Computed values

| Compound | Case | Functional | Remark | Total platinum spin population [electrons] | Total selenium spin population [electrons] | Total silicon spin population [electrons] |
|---|---|---|---|---|---|---|
| Si-I | Se_{Si}–Pt_{Si} center, 0 charge state, spin-1, near-C_3v symmetry | r²SCAN on HSE06 geometries | the ground state is unsure; sensitive to the k-mesh | 0.45 | 0.03 | 1.52 |